Computed values

| crystal | system | theory | remark | Frenkel–Kontorova width of a shear-type domain wall [nm] |
|---|---|---|---|---|
| bilayer α-In2Se3-type Al2Se3 with neither fourfold side at the interface, sliding from AbBcA BaCcB to AbBcA CbAaC stacking | sites lettered from the bottom, anions in capitals | rev-vdW-DF2 | the same calculation in r2SCAN+rVV10 missed its lab check; sensitive to the choice of valence shells | 4.47 |
| bilayer of H-WSeTe (Se-W-Te from the bottom) on H-WSeTe (Te-W-Se from the bottom) sliding from AbA BcB to AbA CaC stacking | sites lettered from the bottom, anions in capitals | optB86b-vdW | the same calculation in r2SCAN+rVV10 missed its lab check; sensitive to the choice of valence shells | 3.84 |